DFT (PBEsol) run on Ti2RhN (R-3m) finished: average volume per atom = 12 A^3/atom
r2SCAN meta-GGA run on Zn3Ir2Ca3(001) (Cmcm), 7.4 Å thick finished: specific surface energy = 0.9 J m-2